Simulation summary

Formula; Case; Functional; Remark; Result
initially clean Cu(110) with 16.7 Cl atoms added per nm²; recoil ejection of Cl from the surface, single recoil event of 5.866 eV, Cl knocked outward at 0° to the surface normal, starting 2.61 Å below the highest atom, 2 Cl-Cu bonds to the substrate, 0.72 nm² supercell at 0 K; r2SCAN molecular dynamics; -; "atomic-sphere-projected spin magnetic moment of the chlorine at 77.76 fs into the trajectory 0.00 Bohr magnetons; atomic-sphere-projected spin magnetic moment of the chlorine at 91.66 fs into the trajectory 0.00 Bohr magnetons; atomic-sphere-projected spin magnetic moment of the chlorine at 110.13 fs into the trajectory 0.35 Bohr magnetons; atomic-sphere-projected spin magnetic moment of the chlorine at 130.1 fs into the trajectory 0.41 Bohr magnetons; atomic-sphere-projected spin magnetic moment of the chlorine at 147.74 fs into the trajectory 0.41 Bohr magnetons"
initially bare Al(110), then modified (added Cl: 1.1 per nm²); recoil ejection of Cl from the surface, kick along the outward normal to the Cl atom, which has 1 Cl-Al bond to the surface and is outermost, 0.90 nm² cell at 0 K, one trajectory after a recoil of 4.867 eV; r2SCAN molecular dynamics; the fragment may still share charge with the slab where its flight was stopped; atomic-sphere-projected spin magnetic moment of the chlorine at 111.29 fs into the trajectory 0.39 Bohr magnetons
amorphous InGaZnO4 loaded with 3.4 nm⁻² HCl, starting from the bare surface; recoil ejection of Cl from the surface, 4.921 eV primary knock-on atom Cl, 0.01 Å deeper than the outermost atom, 1 Cl–In bond to the slab, directed along the normal toward vacuum, 1.16 nm² cell, 0 K, one simulation; r2SCAN molecular dynamics; "the fragment may still share charge with the slab where its flight was stopped; a learned potential made the glass"; "atomic-sphere-projected spin magnetic moment of the chlorine at 10.3 fs into the trajectory 0.00 Bohr magnetons; atomic-sphere-projected spin magnetic moment of the chlorine at 20.8 fs into the trajectory 0.00 Bohr magnetons; atomic-sphere-projected spin magnetic moment of the chlorine at 34.3 fs into the trajectory 0.00 Bohr magnetons; atomic-sphere-projected spin magnetic moment of the chlorine at 47.8 fs into the trajectory 0.00 Bohr magnetons; atomic-sphere-projected spin magnetic moment of the chlorine at 64.3 fs into the trajectory 0.00 Bohr magnetons; atomic-sphere-projected spin magnetic moment of the chlorine at 82.3 fs into the trajectory 0.00 Bohr magnetons"
initially clean α-Al2O3(0001) after substitution of O by 2 Cl (2.9 nm⁻²); recoil ejection of Cl from the surface, single recoil event of 7.816 eV, Cl knocked outward at 0° to the surface normal, starting 0.24 Å below the highest atom, 2 Cl-Al bonds to the substrate, 1.37 nm² supercell at 0 K; r2SCAN molecular dynamics; the fragment may still share charge with the slab where its flight was stopped; "atomic-sphere-projected spin magnetic moment of the chlorine at 8.36 fs into the trajectory 0.00 Bohr magnetons; atomic-sphere-projected spin magnetic moment of the chlorine at 17.72 fs into the trajectory 0.00 Bohr magnetons; atomic-sphere-projected spin magnetic moment of the chlorine at 26.6 fs into the trajectory 0.00 Bohr magnetons; atomic-sphere-projected spin magnetic moment of the chlorine at 38.8 fs into the trajectory 0.00 Bohr magnetons; atomic-sphere-projected spin magnetic moment of the chlorine at 52.81 fs into the trajectory 0.22 Bohr magnetons; atomic-sphere-projected spin magnetic moment of the chlorine at 65.7 fs into the trajectory 0.20 Bohr magnetons"